K₂O₆BrCl [R3m] / PBE0 (remark: doubtful: it includes the strain energy of another functional's geometry) / E_mix (ref. KO₃Br and KO₃Cl, both R3m): 6.151 meV/atom